First-principles data

cadmium chloride (0001)/AgScSe2(10-10) junction
functional: r2SCAN+rVV10
work of separation: 0.196 J/m2
closest atomic contact across the interface: 3.62 Å
dipole-induced potential shift at the interface: -0.107 eV

molybdenum(100)/rhombohedral alumina(01-12) junction
functional: r2SCAN+rVV10
remark: this method failed a lab check: work of separation
work of separation: 1.98 J/m2

silver(110)/lutetium oxide (110) junction
functional: r2SCAN+rVV10
remark: this method failed a lab check: work of separation
work of separation: 1.04 J/m2

zinc selenide (100)/cubic lead titanate (100) junction
functional: r2SCAN+rVV10
work of separation: 1.05 J/m2
closest atomic contact across the interface: 1.94 Å
dipole-induced potential shift at the interface: 0.333 eV

P4/nmm LiOH(001) on Pnma SrGd2O4(001)
functional: r2SCAN+rVV10
work of separation: 0.710 J/m2
closest atomic contact across the interface: 1.60 Å
dipole-induced potential shift at the interface: -1.57 eV

manganese arsenide (10-10)/antimony trisulfide (100) junction
functional: r2SCAN+rVV10
remark: this method failed a lab check: work of separation
work of separation: 0.479 J/m2

tungsten carbide (10-10)/ditungsten carbide (101) junction, lattice match 2
functional: r2SCAN+rVV10
work of separation: 5.01 J/m2
closest atomic contact across the interface: 1.56 Å
work function of the film minus that of the substrate: 0.820 eV

silicon carbide (110) (F-43m)/Ba2ZrO4(001) junction
functional: r2SCAN+rVV10
work of separation: 1.38 J/m2
closest atomic contact across the interface: 1.72 Å
dipole-induced potential shift at the interface: 4.66 eV

strontium sulfide (100)/cubic copper(I) iodide (100) junction
functional: r2SCAN+rVV10
work of separation: 0.637 J/m2
closest atomic contact across the interface: 2.19 Å
dipole-induced potential shift at the interface: -1.71 eV

indium tantalate (110)/rhombohedral lanthanum aluminate (11-20) junction
functional: r2SCAN+rVV10
work of separation: 2.11 J/m2
closest atomic contact across the interface: 1.91 Å
dipole-induced potential shift at the interface: -0.0576 eV

Fm-3m LiCl(100) on I41/a BaWO4(101), fit 2
functional: r2SCAN+rVV10
work of separation: 0.421 J/m2
closest atomic contact across the interface: 1.94 Å
dipole-induced potential shift at the interface: 1.61 eV

Pm-3m LaCd(111) on P63mc AlN(11-20)
functional: r2SCAN+rVV10
remark: this method failed a lab check: work of separation
work of separation: 1.90 J/m2

Pd4Se(100)/strontium fluoride (110) junction
functional: r2SCAN+rVV10
remark: this method failed a lab check: work of separation
work of separation: 0.736 J/m2

zinc telluride (100)/manganese telluride (10-10) junction, lattice match 2
functional: r2SCAN+rVV10
work of separation: 0.831 J/m2
closest atomic contact across the interface: 2.61 Å
dipole-induced potential shift at the interface: 0.146 eV

Co2MnSn(111)/cubic zinc sulfide (111)A junction
functional: r2SCAN+rVV10
remark: this method failed a lab check: work of separation
work of separation: 2.35 J/m2

lanthanum stannate (100)/Bi2TeO6(010) junction
functional: r2SCAN+rVV10
work of separation: 1.75 J/m2
closest atomic contact across the interface: 2.11 Å
dipole-induced potential shift at the interface: -0.379 eV

P63mc BeO(10-10) on R-3m RbNdS2(10-14), fit 2
functional: r2SCAN+rVV10
work of separation: 0.984 J/m2
closest atomic contact across the interface: 2.29 Å
dipole-induced potential shift at the interface: 0.966 eV

magnesium bromide (0001)/thorium disulfide (011) junction, lattice match 2
functional: r2SCAN+rVV10
work of separation: 0.199 J/m2
closest atomic contact across the interface: 3.28 Å
dipole-induced potential shift at the interface: -0.187 eV

BaMg2Bi2(10-11)/CuBS2(110) junction
functional: r2SCAN+rVV10
work of separation: 0.454 J/m2
closest atomic contact across the interface: 2.56 Å
dipole-induced potential shift at the interface: -0.354 eV

strontium oxide (100)/Ca4As2O(001) junction
functional: r2SCAN+rVV10
work of separation: 0.660 J/m2
closest atomic contact across the interface: 2.34 Å
dipole-induced potential shift at the interface: -1.80 eV

tantalum(110) on a sodium tantalate (120) substrate
functional: r2SCAN+rVV10
remark: this method failed a lab check: a work of adhesion's change between two substrates
work of separation: 1.97 J/m2
effective work of adhesion min(W_sep, 2γ_metal): 1.97 J/m2
contact angle: 108 deg

tungsten(110) on a Ta-terminated ditantalum nitride (0001) substrate
functional: r2SCAN+rVV10
work of separation: 6.84 J/m2
effective work of adhesion min(W_sep, 2γ_metal): 6.84 J/m2
contact angle: 41.6 deg
separation between the metal and substrate slabs: 2.27 Å

xenon(111)/SrMg2As2(0001) junction, lattice match 3
functional: r2SCAN+rVV10
work of separation: 0.150 J/m2
closest atomic contact across the interface: 3.50 Å
dipole-induced potential shift at the interface: -0.376 eV

sodium bromide (110)/bismuth silicon oxide (110) junction
functional: r2SCAN+rVV10
work of separation: 0.462 J/m2
closest atomic contact across the interface: 2.26 Å
dipole-induced potential shift at the interface: 0.641 eV